Calculated properties

* 20 nm of silicon doped with phosphorus to 1×10²¹ cm⁻³ over a background gallium concentration of 1×10¹⁸ cm⁻³ following a 0.003 s anneal at 1250 °C: VASP (LDA) drive-in distance 10.9 nm, R_s 195 Ω/sq, doping profile steepness at the junction 1.13 nm/decade, activated dopant concentration at the surface 44.4 10¹⁹ cm⁻³
* junction formed by annealing 20 nm of Si containing 4×10²⁰ cm⁻³ P over a background doping of 1×10¹⁸ cm⁻³ B for 0.0015 s at 1250 °C: VASP (LDA) drive-in distance 5.90 nm, R_s 234 Ω/sq, doping profile steepness at the junction 0.845 nm/decade, activated dopant concentration at the surface 35.4 10¹⁹ cm⁻³
* junction formed from 40 nm of Si containing 6×10²⁰ As atoms/cm³ over 1×10¹⁸ B atoms/cm³ by a drive-in of 0.0015 s at 1250 °C with the interstitial density multiplied by 4: VASP (r2SCAN) with the Fermi model drive-in distance 5.24 nm, R_s 141 Ω/sq, doping profile steepness at the junction 0.756 nm/decade, activated dopant concentration at the surface 23.4 10¹⁹ cm⁻³
* 60 nm of silicon doped with phosphorus to 1×10²¹ cm⁻³ over a background indium concentration of 1×10¹⁸ cm⁻³ following a 0.001 s anneal at 1175 °C with 0.6 times the interstitial density: VASP (r2SCAN) with the Fermi model drive-in distance 3.07 nm, R_s 91.2 Ω/sq, doping profile steepness at the junction 0.383 nm/decade, activated dopant concentration at the surface 26.8 10¹⁹ cm⁻³